HISS run on rutile SnO2 in P42/mnm, vacancy of O, net spin 1 μB at charge +1 and 0 μB at charge 0 (remark: such barriers missed their lab check, and real ones can be far lower) finished: classical capture barrier from the configuration-coordinate curves (electron capture at charge +1) = 0.00 eV, Marcus capture barrier (electron capture at charge +1) = 0.01 eV, classical capture barrier from the configuration-coordinate curves (hole capture at charge 0) = 1.08 eV, Marcus capture barrier (hole capture at charge 0) = 1.33 eV
HISS run on wurtzite GaN in P6₃mc, pair made of a F interstitial and P replacing N, total magnetic moment 0 μB for q = +1 and 1 μB for q = 0 (remark: one charge is never the lowest (negative U); one vibration describes it poorly; such barriers missed their lab check, and real ones can be far lower) finished: classical capture barrier from the configuration-coordinate curves (electron capture at charge +1) = 0.04 eV, Marcus capture barrier (electron capture at charge +1) = 0.01 eV, classical capture barrier from the configuration-coordinate curves (hole capture at charge 0) = 0.04 eV, Marcus capture barrier (hole capture at charge 0) = 0.00 eV
DFT-HSE06 run on wurtzite AlN in P63mc, Li on Al's site, net spin 1 μB at charge -1 and 0 μB at charge -2 (remark: from an extrapolated curve; such barriers missed their lab check, and real ones can be far lower) finished: classical capture barrier from the configuration-coordinate curves (hole capture at charge -2) = 0.63 eV
DFT-r2SCAN run on anatase O₂Ti in I4₁/amd, Ni replacing Ti, total magnetic moment 1 μB for q = +1 and 0 μB for q = 0 (remark: the same atoms are lower as another defect; the host also self-traps holes; from an extrapolated curve; such barriers missed their lab check, and real ones can be far lower) finished: classical capture barrier from the configuration-coordinate curves (hole capture at charge 0) = 0.16 eV, Marcus capture barrier (hole capture at charge 0) = 0.18 eV